Cu2CdSiTe2Se2 in Fmm2 | AMSET without the carriers' screening of phonons (r2SCAN's bands fitted to HSE06's, with spin-orbit coupling) | μ_n from AMSET at 600 K and 10¹⁹ electrons/cm³: 130 cm² V⁻¹ s⁻¹